Calculated properties

Calculations on B at the Σ5 (210)[001] symmetric tilt grain boundary of Cu (fcc) (solute in interstitial positions, 7.0 per nm² of boundary area) with PBEsol + Landauer transport (remark: the same calculation in r2SCAN missed its lab check on pure metals' clean boundaries; may not be converged) yield an excess specific resistance relative to the clean boundary of 0.275 fΩ m², an area-specific resistance of 0.414 fΩ m², an electron reflection coefficient R (mean) of 32.4 % and a Landauer conductance per unit cross-sectional area of 0.7830 ×10¹⁵ S/m².

Calculations on Ag on Si's site next to interstitial H in diamond cubic Si [Fd-3m] (net spin 1 μB at charge -1 and 0 μB at charge -2) with HISS (remark: this level is far from its measurements; such values missed their lab check) yield a FWHM at 0 K of the luminescence from hole capture by a centre of charge -2 of 0.12 eV.

Calculations on an isolated pair of neutral Ba and Pb atoms (lowest electronic state found, spin-unrestricted) with scalar-relativistic r2SCAN yield a N↑ − N↓ at 1.8 Å separation of 0.00, a N↑ − N↓ at 2 Å separation of 0.00, a N↑ − N↓ at 2.2 Å separation of 0.00, a N↑ − N↓ at 2.4 Å separation of 0.00, a N↑ − N↓ at 2.6 Å separation of 2 and a N↑ − N↓ at 2.8 Å separation of 2.

Calculations on the etch step (*O)3Si(CH3) + HF(g) → (*O)3SiF + CH4(g) (HF replacing CH3) on a-SiO2 with Si-CH3 species at an areal density of 4.1 nm⁻² (reaction site: Si, initial bonds to O: 1.61, 1.64 and 1.66 Å, to C: 1.84 Å, bond broken: 1.84 Å, cell area: 1.45 nm²) with RPBE//r2SCAN+rVV10 (remark: not checked against measurements; one patch of a glass that a learned potential made; one site of one small amorphous model) yield an energy of adsorption before reaction (negative = favourable) of -0.22 eV.

Calculations on the gas-phase reaction Ti(nPr)Cl3 → TiCl3 + nPr with a collision-limit estimate on PBE0-D3(BJ) (remark: not checked against measurements) yield a log10 of an upper bound on the high-pressure rate constant in s⁻¹ at 200 °C of -2.7, a log10 of an upper bound on the high-pressure rate constant in s⁻¹ at 300 °C of 1.2 and a log10 of an upper bound on the high-pressure rate constant in s⁻¹ at 400 °C of 3.9.

Calculations on O at an interstitial site in amorphous InGaZnO4 formed by cooling at 3 K/ps (where, in charge state 0, a peroxide bond joins an O bound to Zn (2.05 Å) and In (2.24, 2.26 Å) with an O bound to In (2.13, 2.17 Å), E_F at the conduction band bottom, referenced to half the energy of O2) with HSE06 (relaxed in HSE06) (remark: a learned potential made the glass; not checked against measurements, and a related check on crystals missed; one site in one model; includes a lasting rearrangement of the glass) yield an energy required to form the defect in charge state -1 of 0.56 eV and an energy required to form the defect in charge state -2 of -0.92 eV.

With DFT-PBEsol, we obtain for a substitutional Mn atom in fcc iridium (remark: this method missed its lab check) a formation energy change ΔE_form for a -1.5% hydrostatic change in cell volume of -90 meV, a formation energy change ΔE_form for a +1.5% hydrostatic change in cell volume of 78 meV, a strain-induced shift in formation energy, uniaxial stress along [100], ε = -1% of -28 meV and a strain-induced shift in formation energy, uniaxial stress along [100], ε = +1% of 21 meV.

With PBE0-D3(BJ)/SMD//B3LYP-D4, we obtain for the aqueous-phase reaction of In(OH)2(OGa(OH)2(H2O))(H2O) with HF to give GaF(OH)2(H2O) and In(OH)3(H2O) (1 mol dm⁻³ in pure water, undissociated forms, no explicit solvent) (remark: checked against only a few measurements; the continuum hydrates HF too weakly) a Δ_rG(25 °C) of -3.1 kJ mol⁻¹.